Computed values

When diffusion of the N vacancy along the (10-12) twin boundary in WC-type TaN is calculated with r²SCAN (remark: not checked against measurements), the segregation energy of the defect from the TaN lattice interior (negative = trapped at the boundary) is -1.92 eV.